the trigonal aluminum phosphate (101̄0)/orthorhombic thallium fluoride (100) interface was studied in r2SCAN+rVV10 with HSE06 band edges, where its ΔE_v (film relative to the substrate) equals -6.60 eV and its ΔE_c (film relative to the substrate) equals -2.25 eV.
Within r2SCAN+rVV10 with HSE06 band edges, the hexagonal beryllium oxide (101̄0)/cubic lead sulfide (100) interface is found to have a ΔE_v (film relative to the substrate) of -3.65 eV.